Calculated properties

Crystal, Symmetry, Case, Theory, Remark, Result
SrTl, Pm-3m, r2SCAN structure, LAK + Boltzmann transport with a constant relaxation time, the same calculation in r2SCAN missed its lab check on Hall coefficients for a constant mean free path, ordinary Hall coefficient for ω_cτ ≪ 1 at 295 K (R_H < 0 for electrons) 0.965 ×10⁻¹⁰ m³/C
hydrolysis of the Y–O bond in the Y2O3 cluster model YCl2(H2O)-OY(OH)2(H2O) by H2O in aqueous solution, -, "hydrolysis in pure H₂O, 3 explicit waters in addition to the reactants", r2SCAN-D4/SMD//B3LYP-D4, "this method missed its lab check; includes the metal's uptake of water; the metal may hold too few waters; forms with a further bridge, which can be much lower, were left out", Gibbs energy change ΔG for forming the prereaction complex from the separated reactants at 25 °C -90.1 kJ mol⁻¹; free energy barrier to Y–O bond breaking measured from the isolated reactants at 25 °C -55.9 kJ mol⁻¹; ΔG of the product complex vs. separated reactants (25 °C) -74.4 kJ mol⁻¹
gas-phase reaction ZnCp2 → ZnCp + Cp, -, -, a collision-limit estimate on CCSD(T)//PBE0-D3(BJ), not checked against measurements, "upper-bound log10 k(p→∞) at 200 °C, with k in s⁻¹ -10.5; upper-bound log10 k(p→∞) at 300 °C, with k in s⁻¹ -5.4; upper-bound log10 k(p→∞) at 400 °C, with k in s⁻¹ -1.8"
amorphous In-Ga-Zn-O (In:Ga:Zn = 5:1:6), -, "O atom (bonded to 2 In and 2 Zn; 3.48 Å from the defect) at an O vacancy (charge +2; the missing O was bonded to 1 In, 1 Ga and 2 Zn; nearest metals In at 2.2 Å, Zn at 2.6 Å, Zn at 2.8 Å, Ga at 2.9 Å and Zn at 3.0 Å)", r2SCAN, such values missed their lab check; a learned potential made the glass; the structure isn't a minimum in HSE06, NQCC C_Q for ¹⁷O 1.42 MHz; asymmetry η_Q of the quadrupole coupling tensor 0.73
wurtzite gallium nitride, "P63mc, hexagonal", "substitutional Mg on the Ga site neighboring a Ga-site vacancy, charge -1, spin 3/2, about C1 symmetry, nucleus: Mg with 4 N at 2.01 to 2.06 Å, part of the defect, 2.01 Å from the atom with the most spin", DD-PBE0 on HSE06 geometries, the isotropic part lacks core polarization, A_iso(²⁵Mg) 1.20 MHz; anisotropic ²⁵Mg hyperfine coupling constant b (A∥ = a + 2b) -0.14 MHz
"O vacancy near the interface, SiO2 on Si3N4", -, "0.2 Å deep in the a-Si3N4 layer measured from interface 1, bonded to 2 Si", HISS, one site in one model; the carrier is trapped on other atoms nearby; the defect moves or rebonds away from this site; the same calculation in HSE06 missed its lab check, effective correlation energy U for defect charge q = 0 4.47 eV
Mg/Ti co-substituted wurtzite GaN with cation-site fractions of 12.5% Mg and 12.5% Ti, -, "fully relaxed Ga36Mg6Ti6N48 supercell, one special quasi-random structure", HSE06, not checked against measurements, piezoelectrically stiffened longitudinal sound velocity along the c axis 7.74 km s⁻¹
amorphous In-Ga oxide (In:Ga = 3:1), -, "O atom (neighbours In at 2.14 Å (which has 5 O), In at 2.18 Å (6 O), In at 2.29 Å (4 O), In at 2.34 Å (6 O); 2.76 Å from the defect) at an O vacancy (charge 0; the missing O was bonded to 3 In; nearest metals In at 1.7 Å, In at 2.0 Å, In at 2.1 Å, In at 3.7 Å and In at 3.7 Å), 1 eV broadening, energy scale calibrated to ZnO's measured peak", LAK with a full core hole on r2SCAN geometries, such values missed their lab check; a learned potential made the glass; the structure isn't a minimum in HSE06; it may ionize in a larger cell, "E_onset (O K-edge, σ = 0.25 Mb) 531.16 eV; center of gravity of the O K-edge absorption from 528 to 548 eV 537.62 eV; O K-edge XANES peak energy (peak 1 of 3) 533.3 eV; O K-edge XAS peak position (peak 2 of 3) 535.3 eV; energy of the 3rd of 3 peaks in the O K-edge XAS spectrum 537.3 eV"
amorphous TiO2, -, "one Ne atom, at one cell's bottleneck, in a ring of 5 Ti and 5 O atoms, centred 1.79 Å from the nearest atom of the undisturbed glass, closest contact Ne to O 2.18 Å", transition-state theory on r2SCAN+rVV10, not checked against measurements; a learned potential made the glass; uncertain by an order of magnitude or more; a real film may be far more permeable, log10 of that cell's dilute-gas permeability in mol/(m s Pa) at 25 °C -47.2; log10 of that cell's dilute-gas permeability in mol/(m s Pa) at 200 °C -35.0; log10 of that cell's dilute-gas permeability in mol/(m s Pa) at 400 °C -28.8
gas-phase dissociative ionization e⁻ + MoCl(PMe3)2 → Mo(PMe3)2⁺ + Cl + 2 e⁻, -, -, r2SCAN-D4//ωB97X-D3(BJ), not checked against measurements, thermodynamic threshold (T = 0 K) 8.93 eV
underdense amorphous InGaZnO4 of density 5.53 g/cm³, -, "Zn atom (bonded to 4 O and 1 H; to 4 O without the defect; 1.88 Å from the defect) at interstitial H (charge -1; as H on metal; nearest metals Zn at 1.7 Å, Zn at 1.9 Å, Zn at 2.1 Å, Ga at 2.7 Å and Zn at 2.7 Å)", HSE06 on r2SCAN geometries, such values missed their lab check; a learned potential made the glass; usually not the lowest form at this charge, ⁶⁷Zn NMR quadrupolar coupling parameter C_Q -20.2 MHz
O_i in a supercell of amorphous HfO2 between TaN(001) electrode slabs, -, "located in the electrode at a distance of 3.3 Å from interface #1, areal concentration 8.0×10¹³ cm⁻²", PBEsol, one site in one model; includes a wider rearrangement of the stack; only its sign was checked against measurements, "change in n-type Schottky barrier height, ΔSBH_n (positive with rising EWF) 0.04 eV"
BN, P63mc, extrinsic stacking fault on (0001), HSE06 on r2SCAN geometries, -, "potential energy offset for electrons across the fault, cation-face side minus anion-face side -0.124 eV"
bare α-Al2O3 (0001) substrate, -, "W atom (in F4W; bonded to 4 F, and to 3 O of the surface) of reacted WF6 (split into F4W (on Al and O) and 2 × F (on Al)), adsorbed at an areal density of 0.73/nm²", r2SCAN+rVV10, other products may be lower, minimum W–F bond length 1.83 Å; longest W–F bond length 2.16 Å; shortest adsorbate–surface W–O distance 1.86 Å; maximum W–O bond distance to the substrate 2.12 Å; height relative to the topmost heavy atom of the surface before adsorption 1.4 Å
(0001) face of beta-Si3N4 carrying 6.0 NH2 sites and 6.0 NH sites per nm², -, "band of the antisymmetric N-H stretch of hydrogen-bonded NH2 bonded to Si (one mode per cell) at the reacting site before the step N-MoF5* + NH3 → N-MoF4(NH2)* + HF (earlier: MoF6 binds at N-H and loses F as HF; one surface proton had also moved), in-plane cell area of 1.5 nm²", r2SCAN+rVV10, not checked against measurements, absolute IR intensity A per cell (E-field perpendicular to the surface) 11 km/mol
ordered Hf0.5Zr0.5O2, "Pc, monoclinic", "substitutional Mg on the Hf site, net magnetization 1 μB (q = +1), 0 μB (q = 0), metastable geometry for q = 0", DD-r2SCAN, "the same atoms are lower as another defect; the host also self-traps holes; from an extrapolated curve; such barriers missed their lab check, and real ones can be far lower", "classical hole capture barrier at charge 0 from the configuration coordinate diagram 0.01 eV; Marcus-theory energy barrier to hole capture, initial charge 0 0.01 eV"